First-principles data

r2SCAN gives NaIO2F2 (space group No. 63) an average Bader volume of Na of 8.4 Å³, an average Bader volume of I of 16.1 Å³, an average Bader volume of O of 17.7 Å³ and an average Bader volume of F of 16.6 Å³. r2SCAN gives tin triphosphide (space group No. 166) an average Bader volume of Sn of 21.2 Å³ and an average Bader volume of P of 21.3 Å³. r2SCAN gives Cu3MnTe2S2 (space group No. 35) an average Bader volume of Cu of 14.6 Å³, an average Bader volume of Mn of 11.4 Å³, an average Bader volume of Te of 35.6 Å³ and an average Bader volume of S of 25.9 Å³. r2SCAN gives KInGe2O6 (space group No. 15) an average Bader volume of K of 16.9 Å³, an average Bader volume of In of 11.6 Å³, an average Bader volume of Ge of 7.8 Å³ and an average Bader volume of O of 15.0 Å³. r2SCAN gives Ti4ZnC2S (space group No. 187) an average Bader volume of Ti of 9.4 Å³, an average Bader volume of Zn of 22.4 Å³, an average Bader volume of C of 13.4 Å³ and an average Bader volume of S of 18.3 Å³. r2SCAN gives Ag7Au4Sb (space group C2/m) an average Bader volume of Ag of 16.5 Å³, an average Bader volume of Au of 19.8 Å³ and an average Bader volume of Sb of 21.2 Å³. r2SCAN predicts that SrNiRuAs2 (space group I-4m2) has an average Bader volume of Sr of 19.0 Å³, an average Bader volume of Ni of 13.1 Å³, an average Bader volume of Ru of 18.3 Å³ and an average Bader volume of As of 22.9 Å³. r2SCAN+rVV10 predicts that Sr2PdIn (space group No. 160) has an average Bader volume of Sr of 35.0 Å³, an average Bader volume of Pd of 35.5 Å³ and an average Bader volume of In of 40.6 Å³. r2SCAN predicts that RhPt (space group No. 166) has an average Bader volume of Rh of 13.7 Å³ and an average Bader volume of Pt of 15.4 Å³. r2SCAN predicts that Pt4Cu4Au5 (space group No. 87) has an average Bader volume of Pt of 16.9 Å³, an average Bader volume of Cu of 10.8 Å³ and an average Bader volume of Au of 17.0 Å³. r2SCAN predicts that Ba7Al4Si9 (space group Fmm2) has an average Bader volume of Ba of 29.2 Å³, an average Bader volume of Al of 13.7 Å³ and an average Bader volume of Si of 33.8 Å³. r2SCAN gives Pd5PtGa2 (space group No. 55) an average Bader volume of Pd of 15.3 Å³, an average Bader volume of Pt of 17.8 Å³ and an average Bader volume of Ga of 11.6 Å³. r2SCAN predicts that La2CuAu4Al3 (space group P-4m2) has an average Bader volume of La of 22.3 Å³, an average Bader volume of Cu of 14.6 Å³, an average Bader volume of Au of 29.9 Å³ and an average Bader volume of Al of 9.0 Å³. r2SCAN predicts that Mn3NiPt12 (space group No. 123) has an average Bader volume of Mn of 9.5 Å³, an average Bader volume of Ni of 10.0 Å³ and an average Bader volume of Pt of 16.5 Å³. r2SCAN gives Ca2NiAg (space group No. 38) an average Bader volume of Ca of 15.8 Å³, an average Bader volume of Ni of 30.8 Å³ and an average Bader volume of Ag of 33.9 Å³. r2SCAN+rVV10 predicts that SrAuBi3 (space group Pmn21) has an average Bader volume of Sr of 21.6 Å³, an average Bader volume of Au of 29.2 Å³ and an average Bader volume of Bi of 35.3 Å³.